DFT results

bulk diffusion of Ru in fcc Rh by RPBE (remark: the same calculation in r2SCAN missed its lab check; not relaxed in its magnetic state) => migration barrier of the pair of substitutional Ru and a vacancy on Rh sites 2.08 eV